Simulation summary

When an O atom (bonded to 1 In, 1 Ga and 1 Zn at 1.82 to 2.04 Å) in In-Ga-Zn oxide (amorphous, 1:1:2 metal atomic ratio) (pristine structure from quench run 5) is calculated with DFT-r2SCAN (remark: such values missed their lab check; a learned potential made the glass), the electric quadrupole coupling constant C_Q of the O-17 nucleus is 5.34 MHz and the η_Q is 0.57. We ran HSE06-D3(BJ)//r2SCAN+rVV10 on the reaction C (second layer) + Ge (top layer) → C (top layer) + Ge (second layer) (direct exchange between the top two layers; the two bonded atoms swap places directly, with no adatom or vacancy to help) on hydrogen-covered germanium (001) 2×1 surface (2.56 nm² surface cell) (remark: not checked against measurements; a structure isn't fully relaxed; the path was followed in a higher electronic state) and found that its activation barrier is 2.77 eV, its ΔE‡_rev is 3.73 eV and its overall activation energy, largest rise from any state to a later one is 2.77 eV. We ran PBE0-D3(BJ)//ωB97X-D3(BJ) on the gas-phase oxidative addition CoCp(CO) + H2 → CoH2Cp(CO) (remark: the same calculation in ωB97M-V missed its lab check on transition metals' reaction enthalpies) and found that its ΔH of reaction at 298 K is -16.3 kJ mol⁻¹. When an isolated pair of neutral Nb and Cd atoms (lowest electronic state found, head-on collision, by centre-of-mass energy) is calculated with scalar-relativistic PBE0 (remark: not checked against measurements), the minimum interatomic separation R_min in a collision at 1000 eV is 0.694 Å and the minimum interatomic separation R_min in a collision at 3000 eV is 0.491 Å. When an fcc Ir bicrystal boundary of asymmetric tilt type, 56.4° about [111], plane pair (-5 9 -4)/(-18 7 11) is calculated with DFT-r2SCAN (remark: not checked against measurements; may depend on the cell's size), the specific grain boundary energy is 1.42 J m⁻². We ran ωB97X-D3(BJ) on gaseous NCO⁺ (triplet, cation of: the neutral radical of the isocyanato ligand) and found that its vibrational wavenumber in the harmonic approximation (mode 1 out of 4, lowest first) is 446 cm-1, its vibrational wavenumber in the harmonic approximation (mode 2 out of 4, lowest first) is 447 cm-1, its vibrational wavenumber in the harmonic approximation (mode 3 out of 4, lowest first) is 966 cm-1 and its vibrational wavenumber in the harmonic approximation (mode 4 out of 4, lowest first) is 2152 cm-1. When the reaction Si-CH3 + HF → Si-F + CH4 of one molecule with one Si-CH3 bond in methyl-terminated OSG (SiCOH) with Me/Si = 1.0 (Si22C22O33H66 cell) (single typical site: bond length 1.84 Å, Si under attack with 3 O and 1 C neighbors, departing C with 3 H and 1 Si neighbors and angles to the bond of 109°, 111° and 113°) is calculated with transition-state theory on r2SCAN+rVV10 (remark: not checked against measurements; the glass is a bond-switching model; no tunnelling or back reaction), the log10 of the pre-exponential factor in s⁻¹ at 900 °C, including the zero-point contribution is 12.2. We ran rev-vdW-DF2 on the band of the Si-N stretch of NH bonded to Mo and Si (mixed with the Mo-N stretch of NH bonded to Mo and Si; motion of the slab's own bonds; one mode per cell) at the reacting site after the step N-H* + MoO2Cl2 → N-MoO2Cl* + HCl on Si(100)-(2×1) surface made up of H–Si–Si–NH2 dimers with all NH2 groups on one side of the row (cell area 1.2 nm²) (remark: the product may have lower forms) and found that its harmonic wavenumber is 574 cm-1. We ran DFT-PBEsol on La,Al-codoped t-HfO2 (P42/nmc) with 3.12% La and 3.12% Al on the cation sublattice and 1.56% of O sites vacant for charge compensation (relaxed lattice parameters and positions (zero stress), one Hf30LaAlO63 SQS, no configurational averaging) (remark: the same calculation in r2SCAN+rVV10 missed its lab check; the tetragonal cell is distorted, and is tetragonal only on average) and found that its total energy difference with respect to the polar Pca2_1 polymorph is 7.9 meV per formula unit. We ran PBEsol on HSE06 geometries on a vacancy–silicon defect pair (V_N–Si_N) in β-silicon nitride (charge -3, spin 1/2, on the N site with 3 Si at a mean 1.74 Å and the N site with 3 Si at a mean 1.74 Å, about C1 symmetry, nucleus: Si with 2 N at 1.79 to 1.83 Å and 2 Si at 2.18 to 2.34 Å, 2.34 Å from the atom with the most spin) (remark: the isotropic part lacks core polarization) and found that its ²⁹Si a_iso is -80.4 MHz and its A_dip(²⁹Si) (A∥ = A_iso + 2A_dip) is -11.2 MHz. We ran DFT-r2SCAN on a Ga atom (bonded to 4 O; 3.80 Å from the defect) at an O vacancy holding two H (charge +2; as one H on metal and a hydroxyl; the missing O was bonded to 3 In and 1 Zn; nearest metals Zn at 1.8 Å, In at 2.1 Å, In at 2.4 Å, In at 2.4 Å and Ga at 3.8 Å) in amorphous In-Ga-Zn oxide (In:Ga:Zn = 2:1:1) (remark: such values missed their lab check; a learned potential made the glass) and found that its gallium-71 quadrupolar coupling C_Q is 25.4 MHz and its η_Q is 0.37. We ran ωB97X-D3(BJ) on the gas-phase silylation IrCp(CO)2 + SiH4 → Ir(SiH3)(CO)2 + CpH and found that its entropy of the singlet transition state for step 2 of 2 relative to the separated reactants at 298 K and 1 bar is -139.0 J/(mol K) and its zero-point part of the activation enthalpy with respect to the separated reactants in step 2 of the 2-step singlet mechanism is -1.7 kJ mol⁻¹. When a Ga atom (bonded to 5 O at 1.87 to 2.06 Å) in amorphous In-Ga-Zn oxide (In:Ga:Zn = 4:1:1) (defect-free, quenched sample 1) is calculated with LAK on r2SCAN geometries (remark: such values missed their lab check; a learned potential made the glass), the gallium-71 quadrupolar coupling C_Q is 11.5 MHz. We ran DD-r2SCAN on F on O's site next to F on O's site in monoclinic HfO2 (space group P21/c) (in its lowest form at each charge) (remark: the pair may not be bound; not checked against measurements) and found that its (0/2+) thermodynamic transition level above the valence band edge is 5.71 eV, its ∂(ε(+2/0) − E_VBM)/∂P is -9 meV/GPa and its pressure coefficient of E_C − ε(+2/0) is 17 meV/GPa. When an isolated Mo adatom on Mo(110) with in-surface Al at a concentration of 1/4 ML is calculated with r2SCAN+rVV10 (remark: the added element's arrangement is assumed), the closest Mo separation at the diffusion saddle point (lowest-barrier hop) is 2.25 Å, the h_TS of the easiest hop (zero at the clean surface's outermost atom) is 1.76 Å, the QTAIM (Bader) charge at the saddle point of the lowest-barrier hop is -0.41 e and the magnitude of the adatom's Hirshfeld spin moment at the transition state of the lowest-barrier hop is 1.82 μB. We ran r2SCAN+rVV10//rev-vdW-DF2 on dissociation of adsorbed SiF3N(CH3)2 into SiF2N(CH3)2* and F* on Si-terminated NiSi2(111) (remark: the same calculation in rev-vdW-DF2 missed its lab check; DFT didn't follow the whole path) and found that its E_a from the adsorbed reactant is 0.49 eV and its energy of the activated complex relative to the reactant in the gas phase is -0.05 eV. We ran HSE06 on r2SCAN geometries on an O atom (bonded to 1 In and 2 Ga; 3.72 Å from the defect) at an O vacancy holding one H (charge +1; as H on metal; the missing O was bonded to 1 In and 2 Ga; nearest metals Ga at 1.8 Å, In at 2.2 Å, Ga at 2.9 Å, Ga at 3.4 Å and Ga at 3.6 Å) in In-Ga-Zn oxide (amorphous, 2:3:1 metal atomic ratio) (remark: such values missed their lab check; a learned potential made the glass; includes a lasting rearrangement of the glass) and found that its electric quadrupole coupling constant C_Q of the O-17 nucleus is 5.10 MHz. When a tin dopant on an aluminum site (Sn_Al) in alpha-aluminum fluoride (space group R-3c) is calculated with r2SCAN with HSE06 band edges (remark: such peaks were too low in GaN; this method missed its lab check on levels), the emission peak energy for radiative hole capture in charge state 0 is 4.28 eV. When gaseous B(AsH3)⁺ (singlet, cation of: (arsine)boron) is calculated with ωB97X-D3(BJ), the B–As separation is 2.327 Å. When A15 Mo3Ga (space group Pm-3n) (r2SCAN structure) is calculated with LAK + Boltzmann transport with a constant relaxation time (remark: the same calculation in r2SCAN missed its lab check on Hall coefficients for a constant mean free path), the ordinary low-field Hall coefficient R_H at 295 K (negative for electrons) is -1.27 ×10⁻¹⁰ m³/C. We ran DFT-PBEsol on the step along [010] on the Al-terminated (100) surface of nickel monoaluminide (space group Pm-3m) (unreconstructed, one layer high, from the vicinal (301) surface with terraces 8.6 Å wide, second lowest-energy edge termination in PBEsol at midway chemical potentials, whose least coordinated atom is Al with 6 neighbours, with 0.5 more Al atoms per period than the crystal and its terraces would have, for the Ni atom with 12 neighbours within 2.98 Å) and found that its outward relaxation perpendicular to the vicinal surface relative to the bulk-terminated position is 0.13 Å, its average bond length change relative to bulk is 2.1 % and its ε_d − E_F (occupied states only) is -2.23 eV. We ran DFT-r2SCAN on a chlorine–boron defect pair (Cl_C–B_Si) in 4H-silicon carbide (space group P6_3mc) (4H polytype, charge 0, C1 symmetry, atom: the defect's B, with 3 C as neighbours) and found that its largest wavenumber from the one-atom partial Hessian (rest of the lattice frozen) is 747 cm-1, its Einstein wavenumber along the intermediate principal axis (all other atoms fixed) is 725 cm-1 and its lowest principal Einstein frequency of the atom with the rest of the lattice held fixed is 544 cm-1. When the hydrolysis of the Ge–H bond in the germanium cluster model GeH(GeH3)2–H in aqueous solution (+6 explicit H2O, pure H2O, direct, no adduct) is calculated with ωB97M-V/C-PCM//B3LYP-D4 (remark: this method missed its lab check), the free energy of the pre-reaction complex with respect to the isolated reactants at 25 °C is 41.1 kJ mol⁻¹, the ΔG‡ vs. separated reactants (Ge–O formation, Ge–H cleavage, H transfer, 25 °C) is 208.4 kJ mol⁻¹ and the free energy of the product complex with respect to the isolated reactants at 25 °C is 30.1 kJ mol⁻¹. We ran r2SCAN-D4//ωB97X-D3(BJ) on the gas-phase ion-pair formation e⁻ + SiMe3(NEt2) → SiMe3⁻ + NEt2⁺ (rearranged) + e⁻ (remark: not checked against measurements) and found that its minimum energy thermochemically required for the reaction at 0 K is 8.23 eV.